{"formula": "PtRhTe4", "sg": "C2/m", "xc": "r²SCAN+rVV10", "density of states N(E) averaged over approximately E_F ± 0.4 eV [states/eV per atom]": 0.275}
{"formula": "trigonal Hf6O", "sg": "P-31c, No. 163", "case": "neutral oxygen self-interstitial, 42-atom cell", "xc": "DFT (PBEsol)", "density of states N(E) averaged over approximately E_F ± 0.4 eV [states/eV per atom]": 0.579}